When Pb substituting for In (next to 1 In and 3 Te) in In3GaTe2Se2 [P3m1] (1 in 12) is calculated with DFT (LDA) (remark: doubtful: it includes the strain energy of another functional's geometry), the substitution energy is 1.12 eV.

When Ga on the Si site in ordered Ge0.75Si0.25O2 [C2/m, no. 12] (1/4 substitution) is calculated with DFT-PBEsol, the substitution energy is 4.23 eV.